Calculated properties

compound; theory; E_v(Bi2MoO6) - E_v(Ag2ZnSnS4) [eV]; E_c(Bi2MoO6) - E_c(Ag2ZnSnS4) [eV]
Bi2MoO6(100)/Ag2ZnSnS4(001) heterojunction; r2SCAN+rVV10 with HSE06 band edges; -2.14; -0.42